{"compound": "amorphous InGaZnO4 with a low mass density of 5.24 g cm⁻³", "system": "O atom (bonded to 2 In and 2 Zn at 1.90 to 2.34 Å), undefected host, quenched structure no. 8", "method": "HSE06 on r2SCAN geometries", "remark": "such values missed their lab check; a learned potential made the glass", "nuclear quadrupole coupling constant C_Q of ¹⁷O [MHz]": -3.32}
{"compound": "amorphous mixed oxide of indium, gallium and zinc in the atomic proportions 4:2:3", "system": "O atom (bonded to 1 In and 3 Zn; 2.67 Å from the defect) at an O vacancy holding one H (charge -1; as H on metal; the missing O was bonded to 3 In; nearest metals In at 1.4 Å, In at 2.1 Å, In at 2.3 Å, Zn at 2.9 Å and Zn at 3.3 Å)", "method": "HSE06 on r2SCAN geometries", "remark": "such values missed their lab check; a learned potential made the glass; it may ionize in a larger cell; metals trap two of the electrons, and in HSE06 such forms are almost never as stable as charge +1", "nuclear quadrupole coupling constant C_Q of ¹⁷O [MHz]": -1.11}
{"compound": "amorphous Ga-Zn oxide (Ga:Zn = 1:2)", "system": "O atom (bonded to 1 Ga and 2 Zn at 1.81 to 1.92 Å), defect-free, quenched sample 2", "method": "LAK on r2SCAN geometries", "remark": "such values missed their lab check; a learned potential made the glass", "nuclear quadrupole coupling constant C_Q of ¹⁷O [MHz]": 4.80}
{"compound": "amorphous In-Ga-Zn oxide (In:Ga:Zn = 2:1:1)", "system": "O atom (bonded to 2 Ga and 2 Zn; 2.90 Å from the defect) at an O vacancy (charge 0; the missing O was bonded to 1 Ga and 2 Zn; nearest metals Ga at 1.6 Å, Zn at 1.6 Å, Zn at 2.8 Å, Zn at 3.0 Å and Zn at 3.3 Å)", "method": "HSE06 on r2SCAN geometries", "remark": "such values missed their lab check; a learned potential made the glass", "nuclear quadrupole coupling constant C_Q of ¹⁷O [MHz]": -2.47}